{"formula": "hexagonal BN (0001)/trigonal SrMg2Sb2 (0001) heterointerface", "xc": "r2SCAN+rVV10 with HSE06 band edges", "valence band offset ΔEv (positive if lower in SrMg2Sb2) [eV]": -3.72, "conduction band offset ΔEc (positive if lower in SrMg2Sb2) [eV]": 0.506}
{"formula": "cubic Rb2Te (111)/cubic Si (111) heterointerface", "xc": "r2SCAN+rVV10 with HSE06 band edges", "valence band offset ΔEv (positive if lower in Si) [eV]": -0.478, "conduction band offset ΔEc (positive if lower in Si) [eV]": 0.927}